DFT results

Formula, System, Functional, Remark, Lower limit of log10 of the uptake-rate ratio Cu(111)/HfO2 at 350 °C, "Upper bound for the uptake rate on Cu(111) relative to that on HfO2, as log10, at 350 °C"
bare Cu(111) surface relative to amorphous HfO2 with 6.7 OH nm⁻², "initial uptake of HfCl4 after the inhibitor iodoethane (100 Pa; a layer with a one-molecule gap in each cell wherever it stays), P_prec = 10 Pa", transition-state theory on r²SCAN+rVV10 (no better than guessing on published processes), "this method missed its lab check on sticking probabilities; first steps on ideal surfaces, not a film's selectivity; one patch of a glass that a learned potential made; the limits are for a further step that takes 1 s or no time; this approach missed its lab check on selectivity; uptake on HfO2 may be too high", -7.2, 0.0